Calculated properties

Task: estimate the PBEsol result for a neutral Ru vacancy (VRu) in orthorhombic Ti-Ru compound Ti2Ru (space group Cmcm) (36-atom supercell, Ti-rich conditions).
Answer: formation energy 1.61 eV

Task: estimate the HSE06 result for a neutral Sc vacancy (VSc) (next to 3 P and 3 S) in triclinic O1 P2 S3 Sc6 (space group P-1) (pure-element reservoirs, 36-atom supercell) (remark: doubtful: it includes the strain energy of another functional's geometry).
Answer: formation energy 2.60 eV